DFT results

crystal  symmetry  system  theory  result
CuK2Se4V  Fddd, orthorhombic  -  r²SCAN  bulk modulus 21 GPa
CdSb4Se7  C2/m  -  r2SCAN+rVV10  formation energy -0.3 eV per atom
Cr2Si2O7  C2/m  (111) surface  r²SCAN  surface energy 1.3 J/m²
MgNa2O6Si2  Fdd2, orthorhombic  -  r²SCAN  volume 13 Å³ per atom
CrI6Nb  R3, rhombohedral  V_{Nb}^{0}, Nb-rich  r²SCAN  formation energy 2.9 eV
AgSc2Si2  P4/mbm, tetragonal  -  r²SCAN  formation energy -0.7 eV per atom
HfTi5N5  Cm  -  r²SCAN  density 6.85 g/cm³; energy above competing phases 20 meV/atom; cohesive energy 6.71 eV/atom; states at Fermi level 0.44 per eV per atom
BiScSe3  P21/m  neutral Bi vacancy, Bi-rich  r2SCAN+rVV10  formation energy 2.5 eV
NSb31Si16Zn16  P1, triclinic  no spin  HSEsol  formation energy 0.0 eV per atom
CuGaTe4Zn2  I-42m, tetragonal  -  HSE06  theoretical least direct gap 1.75 eV
HfOs  Pm-3m  -  r²SCAN  density 17.93 g/cm³; energy above competing phases -236 meV/atom; cohesive energy 8.01 eV/atom; states at Fermi level 0.13 per eV per atom
Al2Mg2SSe4  P3m1, trigonal  -  HSE06  theoretical band gap 2.2 eV